First-principles data

F6NaRh (R-3, #148); DFT (PBEsol); volume 15.3 Å³/atom
O3RuTi (R-3, #148); MACE-MPA-0 (machine-learned potential) (remark: doubtful: it relaxed to a cell whose proportions differ from the given one's by over 8%); volume 10.7 Å³/atom
In4P3Sb (Amm2), +1.5% biaxial strain in the (100) plane, other dimensions held; GFN1-xTB (tight binding) (remark: without LO-TO splitting); top optical phonon 308 cm-1
Al3CuRh2W2 (P4mm, #99); DFT (PBEsol); elastic constant C33 328.3 GPa; elastic constant C44 112.2 GPa; Poisson's ratio (Hill average) 0.295
MgCd3S2Te2 (Cm); vdW-DF3-opt1; volume 28.6 Å³/atom
CuHf3N4 (Pm-3m, #221); DFT (r2SCAN); Poisson's ratio (Hill average) 0.263; longitudinal speed of sound in a polycrystal 6.279 km/s; transverse speed of sound in a polycrystal 3.561 km/s; elastic Debye temperature 528.2 K
AsLiNaRb (R3m, #160); PET-OMat-S (machine-learned potential); elastic constant C44 3.12 GPa; Poisson's ratio (Hill average) 0.279; longitudinal speed of sound in a polycrystal 3.066 km/s; transverse speed of sound in a polycrystal 1.697 km/s; elastic Debye temperature 178.8 K
CsInS2 (I4/mcm, #140); PET-OMAD-S (machine-learned potential); elastic constant C44 9.03 GPa; Poisson's ratio (Hill average) 0.260; longitudinal speed of sound in a polycrystal 2.967 km/s; transverse speed of sound in a polycrystal 1.691 km/s; elastic Debye temperature 181.8 K
CoIrSc2 (Fm-3m, #225); SCAN+rVV10; energy of formation -0.86 eV/atom
BGaP2 (P3m1, #156), biaxially strained by +3% in the (0001) plane, cell otherwise fixed; hybrid DFT (HSE06) (remark: without LO-TO splitting); top optical phonon 741 cm-1
GaInS2 (R3m, #160), (0001) in-plane biaxial strain of -2%; HSE06+D3(BJ); calculated smallest direct gap 2.459 eV
GeMgTa (P4/nmm, #129); HISS; calculated band gap 0.00 eV
C2HfTiW (R3m, #160); hybrid DFT (HSE06); density of states within about 0.2 eV of the Fermi level 0.203 states/eV per atom
Al8P5Sb3 (Pm), +0.75% biaxial strain in the (010) plane; DFT (PBEsol) (remark: without LO-TO splitting); top optical phonon 433 cm-1
TiCoAgCu (P4mm), at 4 GPa; hybrid DFT (HSE06); calculated band gap 0.00 eV
O5SSrTa2 (Cm, #8); MACE-MPA-0 (machine-learned potential); energy of formation -2.82 eV/atom
TiCoSi (P-62m); SCAN (remark: doubtful: the average over energy may be far from the value at the Fermi level itself, and can even change the other way); density of states within about 0.2 eV of the Fermi level 0.637 states/eV per atom
Ba2GaRh2 (R-3m, #166); DFT (r2SCAN); energy of formation -0.48 eV/atom
Ba2FeO3 (Immm, #71); DFT (PBEsol); lowest optical phonon at the zone centre (negative if imaginary) 86.76 cm⁻¹
As2BaO8Ti (C2/m, #12); DFT (r2SCAN); energy of formation -2.29 eV/atom
AlHgSeTe3Tl (P1, #1); AM05; energy of formation -0.27 eV/atom
Al2TeS (R3m); DFT-LDA; volume 20.5 Å³/atom
Cd4MgSe2Te3 (R3m, #160), at 4 GPa; GW (G0W0@r²SCAN); calculated band gap 1.49 eV
CuMoTi (P4/nmm, #129); EAM (force field) (remark: without LO-TO splitting); top optical phonon 260 cm-1